Q: What does PBE give for PbRb2O3 (#36) (biaxially strained by -3% in the (001) plane, cell otherwise fixed)?
A: The mean in-plane normal stress in the tension-positive convention is -2.969 GPa.

Task: estimate the LDA result for Cd4PbS4Se (#119) (biaxially strained by +3% in the (100) plane, cell otherwise fixed).
Answer: mean in-plane normal stress in the tension-positive convention 3.539 GPa

Task: estimate the PBE result for HfSiC2 (P3m1) (+3% biaxial strain in the (0001) plane).
Answer: mean in-plane normal stress in the tension-positive convention 8.837 GPa

Task: estimate the PBEsol result for HfO2 (P42/nmc) (-3% biaxial strain in the (001) plane, other dimensions held).
Answer: mean in-plane normal stress in the tension-positive convention -22.25 GPa

Q: What does LDA give for Ni3Pb2S2 (R-3m) (+3% biaxial strain in the (0001) plane)?
A: The mean in-plane normal stress in the tension-positive convention is 3.768 GPa.

Task: estimate the PBE result for Ge5SiN8 (#82) (-3% biaxial strain parallel to (001)).
Answer: mean in-plane normal stress in the tension-positive convention -7.379 GPa

Q: What does LDA give for Cd3PbSe4 (#8) (biaxially strained by +2.4% in the (100) plane, cell otherwise fixed)?
A: The mean in-plane normal stress in the tension-positive convention is 2.097 GPa.

Q: What does PBE give for Ge3N4 (#220) (-1.5% biaxial strain parallel to (110))?
A: The mean in-plane normal stress in the tension-positive convention is -6.066 GPa.